DFT results

Crystal  System  Theory  Remark  lg(k/s⁻¹) for the reaction starting from the adsorbed state, 250 °C
a-HfO2 slab with 6.7 surface OH per nm²  reaction O-H* + GaCl3 → O-GaCl2* + HCl at a full inhibitor layer of aniline (bound by aniline + OH* → C6H6N* + H2O; 4.2 per nm²), 1.19 nm² cell, gas at 10 Pa  transition-state theory on rev-vdW-DF2//r2SCAN+rVV10  not checked against measurements; one patch of a glass that a learned potential made; with estimated vibrations  -2.9